{"compound": "half-Heusler TiIrSb", "space_group": "F4̄3m", "method": "DFT (r2SCAN)", "density [g/cm³]": 10.39, "energy above the lowest-energy combination of other phases [meV/atom]": -228, "cohesive energy of the solid [eV/atom]": 5.70}
{"compound": "Nb7B2", "space_group": "Pmma", "method": "DFT (r2SCAN)", "density [g/cm³]": 8.21, "energy above the lowest-energy combination of other phases [meV/atom]": 26, "cohesive energy of the solid [eV/atom]": 6.75, "Fermi-level density of states [per eV per atom]": 0.69}
{"compound": "trigonal InSn₃₆Si₃₈Sb", "space_group": "P3", "system": "no spin", "method": "r²SCAN+rVV10", "cell volume per atom [Å^3/atom]": 26.9}
{"compound": "SrHgSb2O7", "space_group": "P4122", "method": "G0W0 with the Bethe-Salpeter equation (from r²SCAN)", "remark": "estimated for the indirect exciton, with the direct one at 2.66 eV", "computed optical energy gap from BSE on top of G0W0 [eV]": 2.30}
{"compound": "rhombohedral Sr₇Sn(BO₃)₆", "space_group": "R3̄", "method": "the RPA on formation and cohesion (on r²SCAN's orbitals)", "remark": "from white Sn", "formation energy in the random phase approximation [eV/atom]": -3.00}
{"compound": "orthorhombic BiNbO₃", "space_group": "Pmma", "method": "r²SCAN+rVV10", "magnetic moment [Bohr magnetons per atom]": 0.00}
{"compound": "trigonal K₁₃Cu₁₅Te₁₄", "space_group": "P3", "method": "optB86b-vdW", "magnetic moment [Bohr magnetons per atom]": 0.00}
{"compound": "monoclinic ScNbSe₄", "space_group": "P2/c", "method": "r²SCAN+rVV10", "cell volume per atom [Å^3/atom]": 24.0}
{"compound": "MgZr3O4N2", "space_group": "P1", "method": "DFT (r2SCAN)", "magnetic moment [Bohr magnetons per atom]": 0.00}
{"compound": "orthorhombic BaCrS₃(101) surface", "space_group": "Immm", "method": "DFT (r2SCAN)", "valence band maximum below the vacuum level [eV]": 4.62}
{"compound": "Zn2InAsN4", "space_group": "I-42m", "method": "r²SCAN, harmonic", "lowest zone-center optical phonon frequency from r2SCAN (imaginary modes shown as negative) [cm-1]": 145, "frequency of the top phonon branch at Γ at the r2SCAN level, ignoring LO-TO splitting [cm-1]": 738, "r2SCAN minimum phonon frequency ω_min over cell-doubling modes (< 0 if imaginary) [cm-1]": 90, "max. imag. phonon freq. (r2SCAN, listed as negative, 0 if none) [cm-1]": 0, "r²SCAN maximum phonon frequency ω_max [cm-1]": 763, "mean vibrational frequency from the r²SCAN functional [cm-1]": 384}
{"compound": "hexagonal Sc₂CrFe₃", "space_group": "P6₃/mmc", "method": "DFT (r2SCAN)", "magnetic moment [Bohr magnetons per atom]": 0.47}
{"compound": "monoclinic AlPO₄", "space_group": "C2/m", "method": "DD-RSH-CAM", "computed smallest vertical gap relative to the band gap Eg, both from DD-RSH-CAM [eV]": 0.00}
{"compound": "orthorhombic Rh₄As₃", "space_group": "Pnma", "method": "DFT (r2SCAN)", "density [g/cm³]": 9.75, "energy above the lowest-energy combination of other phases [meV/atom]": 12, "cohesive energy of the solid [eV/atom]": 4.86, "Fermi-level density of states [per eV per atom]": 0.38}
{"compound": "orthorhombic GdIn₃O₆", "space_group": "Ibca", "method": "DFT (r2SCAN)", "remark": "the magnetic order is undecided", "maximum magnetic moment on an individual atom [Bohr magnetons]": 6.84, "μ_0M_s [T]": 0.59, "lowest energy among non-FM spin configurations, referenced to FM [meV per magnetic atom]": 0.0}
{"compound": "orthorhombic YPd₃Bi₃", "space_group": "Cmc2₁", "method": "r²SCAN+rVV10", "computed Eg [eV]": 0.00}